Simulation summary

hexagonal Cs₂AgCuTe₂ (P6̄m2, hexagonal) by DFT-r2SCAN => computed energy gap 0.82 eV
Ga4P2SbAs (Pm), 2 + 2 superlattice by DFT-r2SCAN => me* 0.17 m_e
Ta2Co (I4/mcm) by LAK => optical reflectance for 589 nm light 54.86 %, n(589 nm) 3.576, imaginary refractive index (589 nm) 3.278, n(193 nm) 1.708, imaginary refractive index (193 nm) 2.535
Pd2AlSn (P21/c), 2 + 2 superlattice by SOGGA11 (remark: doubtful: it includes the strain energy of another functional's geometry) => formation energy from the elements -0.75 eV per atom
tetragonal ordered Mg₀.₅Zn₀.₅O (P4/mmm, tetragonal), periodic 3/3 multilayer by DFT-PBEsol => average volume per atom 9.5 Å³/atom
orthorhombic ordered Hf₀.₅Zr₀.₅WSi (Fmm2, orthorhombic) by MVS => near-Fermi-level density of states (DOS, window half-width ≈ 0.4 eV) 0.608 states/eV per atom
orthorhombic ordered Hf₀.₂₅Zr₀.₂₅Ti₀.₅Ge₂ (Pmm2, orthorhombic), periodic 1/1 multilayer by DFT (LDA) (remark: doubtful: it includes the strain energy of another functional's geometry) => formation energy from the elements -0.57 eV per atom
tetragonal Sc₄Hf₂TlIn (P4/mmm, tetragonal), periodic 3/3 multilayer by PET-OMat-S (machine-learned potential) => average volume per atom 23.1 Å³/atom